## CdS [F-43m], on the lattice of CdSe
WC results
calculated lowest direct bandgap: 0.676 eV
experimental value: unstrained CdS (zincblende, F-43m): band gap 2.4 eV (300 K, direct)

## AlGaN2 [P3m1]
WC results
calculated lowest direct bandgap: 2.628 eV